First-principles data

When Ag1 Al2 Cu1 S2 Te2 in P1 is calculated with PET-OMat-S (machine-learned potential), the ΔH_f is -0.53 eV per atom.